| crystal | case | functional | remark | result |
|---|---|---|---|---|
| 2H-MoTe2 (P63/mmc) with Hf on 4.17% of the Mo sites (5.4×10²⁰ cm⁻³) | bulk layered crystal, periodic array of neutral dopants, at the undoped r2SCAN+rVV10 lattice, site symmetry mm2, no spin-orbit coupling | r2SCAN on r2SCAN+rVV10 geometries | not checked against measurements; another form is close in energy, and other methods may prefer it; its carriers are neither clearly free nor bound; the valence band edge is ill-defined | calculated mean height above the valence band edge of the minority-spin impurity band in the forbidden gap 0.21 eV; calculated E<sub>min</sub> − E<sub>V</sub> for the minority-spin impurity band in the band gap 0.16 eV; calculated minority-spin in-gap impurity band maximum above the valence band edge 0.27 eV; minority-spin (↓) in-gap IB filling 1 %; fraction of the minority-spin in-gap impurity band localized on Hf 7 %; contribution of the atoms neighboring Hf to the minority-spin in-gap impurity band 8 % |
| MgZnO2 (Pmc21) with W on 6.25% of the Zn sites (1.3×10²¹ cm⁻³) | ordered alloy, periodic array of neutral dopants, at the undoped r2SCAN lattice, site symmetry 1, no spin-orbit coupling | HSE06 on r2SCAN geometries | not checked against measurements; another form is close in energy, and other methods may prefer it | calculated mean height above the valence band edge of the minority-spin impurity band in the forbidden gap 2.80 eV; calculated E<sub>min</sub> − E<sub>V</sub> for the minority-spin impurity band in the band gap 2.57 eV; calculated minority-spin in-gap impurity band maximum above the valence band edge 2.85 eV; minority-spin (↓) in-gap IB filling 100 %; fraction of the minority-spin in-gap impurity band localized on W 26 %; contribution of the atoms neighboring W to the minority-spin in-gap impurity band 17 % |